Within GGA-PBEsol, Cd6SSe2Te3 (C2/m) is found to have a crystallographic density Dx of 7.105 g/cm^3, an average nearest-neighbor distance of 2.825 Å, a unit-cell edge length a of 7.045 Å, a cell length b of 12.21 Å, a unit cell dimension c of 7.168 Å and a conventional unit cell angle β of 109.0 °. CsKSn2Cl6 (#123) was studied in GGA-PBEsol, where its crystallographic density Dx equals 3.115 g/cm^3, its average nearest-neighbor distance equals 2.965 Å, its unit-cell edge length a equals 5.488 Å, its unit cell dimension c equals 11.01 Å and its mean distance between the chlorine site and the 2 closest atoms equals 2.748 Å. Within PBE+D3(BJ), AuAg3 (#194) is found to have a crystallographic density Dx of 12.73 g/cm^3, an average nearest-neighbor distance of 2.879 Å, a unit-cell edge length a of 5.764 Å, a unit cell dimension c of 4.722 Å and a mean distance between the silver site and the 12 closest atoms of 2.885 Å. InBNP (P3m1) was studied in r2SCAN+rVV10, where its crystallographic density Dx equals 4.790 g/cm^3, its average nearest-neighbor distance equals 2.116 Å, its unit-cell edge length a equals 2.683 Å, its unit cell dimension c equals 9.486 Å and its mean distance between the indium site and the 9 closest atoms equals 2.778 Å. TiNbN2 (#141) was studied in GGA-PBE, where its crystallographic density Dx equals 6.875 g/cm^3, its average nearest-neighbor distance equals 2.138 Å, its unit-cell edge length a equals 4.337 Å, its unit cell dimension c equals 8.669 Å and its minimum pair distance r_min around Nb sites equals 2.169 Å. Within GGA-PBE, L12 Au3Cu (biaxially strained by +0.5% in the (001) plane) is found to have a crystallographic density Dx of 16.38 g/cm^3, an average nearest-neighbor distance of 2.857 Å, a shortest Cu–X distance (X in the first shell) of 2.857 Å, a distance from Cu to its farthest first-shell neighbor of 2.875 Å and a strain along the (001) plane normal of -0.722 %. Within PBE+D3(BJ), WMoSe4 (#164) is found to have a crystallographic density Dx of 8.329 g/cm^3, an average nearest-neighbor distance of 2.530 Å, a unit-cell edge length a of 3.278 Å, a unit cell dimension c of 25.52 Å and a mean distance between the selenium site and the 3 closest atoms of 2.530 Å. Pb2FeNbO6 (Pmm2) (spins alternating (010) planes) was studied in GGA-PBEsol, where its crystallographic density Dx equals 8.704 g/cm^3 and its average nearest-neighbor distance equals 2.054 Å. When PbNb0.5Fe0.5O3 (alloy, rhombohedral perovskite, R3m) is measured, the density is 8.47 g/cm³ (ceramic, 298 K, X-ray density, X-ray diffraction). Within GGA-PBE, Zr2CSi (R-3m) is found to have a crystallographic density Dx of 5.697 g/cm^3, an average nearest-neighbor distance of 2.447 Å, a unit-cell edge length a of 3.344 Å, a unit cell dimension c of 20.09 Å and a mean distance between the zirconium site and the 3 closest atoms of 2.321 Å. Within GGA-PBE, Cu3AuCl4 (I4/mmm) is found to have a crystallographic density Dx of 5.890 g/cm^3, an average nearest-neighbor distance of 2.536 Å, a unit-cell edge length a of 5.177 Å, a unit cell dimension c of 11.14 Å and a mean distance between the copper site and the 6 closest atoms of 2.625 Å. paraelectric lithium metatantalate was studied in GGA-PBE, where its crystallographic density Dx equals 7.199 g/cm^3, its average nearest-neighbor distance equals 1.987 Å, its unit-cell edge length a equals 5.224 Å, its unit cell dimension c equals 13.81 Å and its mean distance between the tantalum site and the 6 closest atoms equals 1.998 Å. As measured, LiTaO3 (R-3c) has a = 5.22, c = 13.763 Å (trigonal). As measured, LiTaO3 (trigonal, R3c) has a density of 7.45 g/cm³ (single crystal, 298 K). AgIn (C2/m) was studied in r²SCAN, where its crystallographic density Dx equals 8.838 g/cm^3 and its average nearest-neighbor distance equals 2.849 Å. Within GGA-PBEsol, LuYOsMg (F-43m) (-0.8% uniaxial strain along [110]) is found to have a crystallographic density Dx of 9.637 g/cm^3, an average nearest-neighbor distance of 2.978 Å, a shortest Os–X distance (X in the first shell) of 2.975 Å, a distance from Os to its farthest first-shell neighbor of 3.008 Å and an average Poisson strain of 0.297 %. CoMn (C2/m) was studied in GGA-PBE, where its crystallographic density Dx equals 8.293 g/cm^3, its average nearest-neighbor distance equals 2.444 Å, its unit-cell edge length a equals 9.065 Å, its cell length b equals 2.800 Å, its unit cell dimension c equals 8.080 Å and its conventional unit cell angle β equals 117.2 °. InGaP2 (#38) was studied in GGA-PBEsol, where its crystallographic density Dx equals 4.518 g/cm^3, its average nearest-neighbor distance equals 2.410 Å, its unit-cell edge length a equals 8.011 Å, its cell length b equals 8.000 Å and its unit cell dimension c equals 11.31 Å. TaWGe2Si2 (Amm2) was studied in r²SCAN, where its crystallographic density Dx equals 10.63 g/cm^3, its average nearest-neighbor distance equals 2.669 Å, its unit-cell edge length a equals 4.662 Å, its cell length b equals 4.664 Å, its unit cell dimension c equals 8.134 Å and its mean distance between the tantalum site and the 10 closest atoms equals 2.695 Å.